(010)-oriented Si2ON2 surface (No. 36), terminated by 2 N over 2 Si, from the bulk band edges
functional: r2SCAN
ionization energy: 7.18 eV

γ-TiAl (P4/mmm), (001) surface, ending in Ti over Al and, on the other side, ending in Al over Ti
functional: r2SCAN
mean surface energy γ: 2.31 J/m2
average isotropic surface stress (positive = tensile): 0.7 N/m

Zr2Ge (No. 189), Ge_Zr–Zr_Ge double antisite, charge: 0
functional: r2SCAN
close anti-site pair energy: 3.89 eV

(10-10)-oriented Ca9Sn3O2 surface (No. 164), terminated by half a plane of Ca over CaSnO, 2 Ca and CaSn
functional: r2SCAN
γ_surf: 0.86 J/m2

Ba0.75Sr2.25GeO (No. 62), randomly substituted solid solution
functional: r2SCAN+rVV10
enthalpy of formation: -1.60 eV/atom

CsSbF4 (No. 55), O_{F}, site 4h at 0.16 0.1 0.5
functional: r2SCAN with HSE06 band edges
number of singly occupied orbitals in the +1 charge state: 0.00
number of singly occupied orbitals in the 0 charge state: 1
number of singly occupied orbitals in the -1 charge state: 0.00

beta-Ga2O3, C_{O}-Ti_{Ga} associate
functional: PBE0
remark: C_O–Ti_Ga(+6) has rearranged away from the named sites; C_O–Ti_Ga(+6) may not be converged; the host may rearrange around C_O–Ti_Ga(+6); C_O(+5) may not be converged
complex binding energy for C_{O}••••• + Ti_{Ga}• -> (C_{O}-Ti_{Ga})•••••• (positive = bound): -1.41 eV

monoclinic ZrO2, Ca_{i} migration, charge state +2
functional: RPA+ on HSE06's orbitals
remark: this method missed its lab check
Em in the (-1 0 2) plane: 2.26 eV

RbNaS (No. 129), H_{i}
functional: DD-RSH-CAM
E(1−/1+) - E_VBM: 3.30 eV
E_CBM - E(1−/1+): 1.47 eV

alpha-SnO (No. 129), F_{O}-Na_{Sn} associate
functional: HSE06
remark: shallow levels aren't counted
only stable charge state: 0 e

SrBe2N2 (No. 140), H_{i}, in the growth that favours it most
functional: r2SCAN with HSE06 band edges
energy of defect formation with the Fermi level at the gap centre: 0.97 eV

MgGa2SnAs4 (No. 121), Ga_{Sn}, in the growth that favours it most
functional: r2SCAN+rVV10 with HSE06 band edges
defect formation energy at the valence band maximum (q = +1): 1.31 eV
defect formation energy at the valence band maximum (q = 0): 0.99 eV
defect formation energy at the valence band maximum (q = -1): 1.01 eV

3C-SiC, Al_{Si}
functional: DD-RSH-CAM
E(1−/0) - E_VBM: 0.18 eV
E_CBM - E(1−/0): 2.28 eV
measured: SiC (3C, F-43m): defect level above the valence band 260 meV (for Al, acceptor, approximate); SiC (β, F-43m): defect level above the valence band 200 meV, or 0.2 eV (for Al, acceptor)

θ-Al2O3 (No. 12), Mg_{Al}-Si_{Al} associate
functional: HSE06
complex binding energy for Mg_{Al}× + Si_{Al}• -> (Mg_{Al}-Si_{Al})• (positive = bound): 0.22 eV
complex binding energy for Mg_{Al}′ + Si_{Al}• -> (Mg_{Al}-Si_{Al})× (positive = bound): 0.63 eV
complex binding energy for Mg_{Al}′ + Si_{Al}′ -> (Mg_{Al}-Si_{Al})′′ (positive = bound): -0.03 eV

wurtzite AlN, S_{N}-V_{N} associate
functional: PBE0
complex binding energy for S_{N}• + V_{N}•• -> (S_{N}-V_{N})••• (positive = bound): -0.85 eV
complex binding energy for S_{N}• + V_{N}• -> (S_{N}-V_{N})•• (positive = bound): -0.35 eV
complex binding energy for S_{N}• + V_{N}× -> (S_{N}-V_{N})• (positive = bound): 0.49 eV
complex binding energy for S_{N}• + V_{N}′ -> (S_{N}-V_{N})× (positive = bound): 1.22 eV
complex binding energy for S_{N}× + V_{N}′ -> (S_{N}-V_{N})′ (positive = bound): 1.67 eV
complex binding energy for S_{N}× + V_{N}′′ -> (S_{N}-V_{N})′′ (positive = bound): 1.69 eV

(001)-oriented ZnGeAsP surface (No. 9), terminated by half a plane of AsP over ZnGe, from the bulk band edges
functional: r2SCAN
ionization energy: 5.29 eV